crystal  space group  system  method  remark  top optical phonon [cm⁻¹]
B2Cl3I3  P-6  at a pressure of 1.5 GPa  r2SCAN+D3(BJ)  without LO-TO splitting  923